Simulation summary

Calculations on the reaction Ru(acac)2(CO)2* → Ru(acac)(CO)2* + acac* on Al-terminated RuAl(100) precovered with 22.3 Ru per nm² (1.61 nm² cell, acac: acetylacetonate) with optB88-vdW//rev-vdW-DF2 (remark: the same calculation in rev-vdW-DF2 missed its lab check on clean surfaces' barriers; the program warned about an electronic state; the search may have missed a lower arrangement of the layer; the clean surface was searched harder than the layer; DFT didn't follow the whole path; it binds differently on the clean surface) yield a ΔΔE_TS (covered − clean, each vs. gas phase) of -0.79 eV.
Calculations on the reaction Ru(Me-amd)2(CO)2* → Ru(Me-amd)(CO)2* + Me-amd* on Ru(0001) precovered with 5.0 H per nm² (1.59 nm² cell, Me-amd: N,N'-dimethylacetamidinate) with r²SCAN+rVV10//rev-vdW-DF2 (remark: the same calculation in rev-vdW-DF2 missed its lab check on clean surfaces' barriers; the search may have missed a lower arrangement of the layer; the clean surface was searched harder than the layer) yield a ΔΔE_TS (covered − clean, each vs. gas phase) of 0.23 eV.
Calculations on the reaction MoOCl3* + Zn* → MoOCl2* + ZnCl* on Mo(110) precovered with 14.3 Zn per nm² (1.12 nm² cell) with RPBE//rev-vdW-DF2 (remark: the clean surface's value is doubtful) yield a ΔΔE_TS (covered − clean, each vs. gas phase) of 3.05 eV.
With RPBE//rev-vdW-DF2, we obtain for the reaction Mo((CH3)3CN)2(N(CH3)2)2* → Mo((CH3)3CN)(N(CH3)2)2* + (CH3)3CN* on Si-terminated tetragonal MoSi2(112) precovered with 19.4 Mo per nm² (1.65 nm² cell) (remark: the clean surface was searched harder than the layer; only an estimate, as no saddle converged; the clean surface's value is doubtful) a ΔΔE_TS (covered − clean, each vs. gas phase) of -3.44 eV.
Calculations on Al(CH₃)₂Cl_ad → Al(CH₃)Cl_ad + CH₃_ad on Br-precovered Al₃Ta(110) (Al-term., 7.2 Br_ad/nm²) (in-plane cell area 1.4 nm²) with r²SCAN+rVV10//rev-vdW-DF2 (remark: the same calculation in rev-vdW-DF2 missed its lab check on clean surfaces' barriers; the barrier may be far too high, as the path may not begin at the reactant's lowest pose; the surface itself rearranges; counts from the reactant's rearranged layer; the top may be too high, as its layer is in a higher form than the reactant's; may include a further rebuilding of the surface; it binds differently on the clean surface; the clean surface's value is doubtful) yield a ΔΔE_TS (covered − clean, each vs. gas phase) of 1.93 eV.
With optB88-vdW//rev-vdW-DF2, we obtain for the reaction SiH₃N(CH₃)₂* → N(CH₃)₂* + SiH₃* on Si-terminated C54-TiSi₂(111) precovered with 10.3 Cl per nm² (in-plane cell area 1.36 nm²) (remark: the same calculation in rev-vdW-DF2 missed its lab check on clean surfaces' barriers; the layer has a lower arrangement that the search missed; the barrier may be too high, as the path starts above the reactants' lowest state; the surface itself rearranges; counts from the reactant's rearranged layer; the top may be too high, as its layer is in a higher form than the reactant's; may include a further rebuilding of the surface; DFT didn't follow the whole path; it binds differently on the clean surface; the clean surface's value is doubtful) a ΔΔE_TS (covered − clean, each vs. gas phase) of 2.70 eV.
With r²SCAN+rVV10//rev-vdW-DF2, we obtain for the reaction SiH₂Cl₂* → SiH₂Cl* + Cl* on Si-terminated CoSi₂(111) precovered with 1.8 PF₃ per nm² (in-plane cell area 1.12 nm²) (remark: the same calculation in rev-vdW-DF2 missed its lab check on clean surfaces' barriers; it binds differently on the clean surface) a ΔΔE_TS (covered − clean, each vs. gas phase) of -0.17 eV.
Calculations on the reaction Ir(EtCp)(chd)* → Ir(cyclo[C(CHCH3)CHCHCHCH])(chd)* + H* on Ir(211) precovered with 7.7 CO per nm² (1.82 nm² cell, chd: 1,3-cyclohexadiene) with rev-vdW-DF2 (remark: this method missed its lab check on clean surfaces' barriers; the barrier may be far too high, as the path may not begin at the reactant's lowest pose; the clean surface's value is doubtful; it binds differently on the clean surface) yield a ΔΔE_TS (covered − clean, each vs. gas phase) of 3.71 eV.
Calculations on the formation of CH₃N(CH₂)NH₂* and H* from (CH₃)₂NNH₂* on the Rh(111) slab with Cp preadsorbed at a surface density of 1.9 nm⁻² (in-plane cell area 1.57 nm²) with RPBE//rev-vdW-DF2 (remark: the clean surface's cell may differ in width) yield a ΔΔE_TS (covered − clean, each vs. gas phase) of 0.58 eV.
With rev-vdW-DF2, we obtain for the reaction Ti(CH3)Cl3* → Ti(CH3)Cl2* + Cl* on Al-terminated γ-TiAl(110) precovered with 8.8 Cl per nm² (in-plane cell area 1.37 nm²) (remark: this method missed its lab check on clean surfaces' barriers; the surface itself rearranges; counts from the reactant's rearranged layer; the top may be too high, as its layer is in a higher form than the reactant's; the search may have missed a lower arrangement of the layer; may include a further rebuilding of the surface; the layer is metastable; only an estimate, as no saddle converged; it binds differently on the clean surface) a ΔΔE_TS (covered − clean, each vs. gas phase) of 4.04 eV.
Calculations on the step SiH₄* + I* → SiH₃* + HI* on Si-terminated Mo₃Si(110) at a pre-existing I coverage of 5.9 per nm² (in-plane cell area 1.35 nm²) with rev-vdW-DF2 (remark: this method missed its lab check on clean surfaces' barriers; the clean surface was searched harder than the layer; it binds differently on the clean surface) yield a ΔΔE_TS (covered − clean, each vs. gas phase) of 1.90 eV.
Calculations on the reaction Ni(dmap)2* → Ni(dmap)* + dmap* on Ni/Si-terminated NiSi(111) precovered with 3.9 I per nm² (1.54 nm² cell, dmap: 1-dimethylamino-2-propoxide) with r²SCAN+rVV10//rev-vdW-DF2 (remark: the same calculation in rev-vdW-DF2 missed its lab check on clean surfaces' barriers; the clean surface was searched harder than the layer) yield a ΔΔE_TS (covered − clean, each vs. gas phase) of 1.09 eV.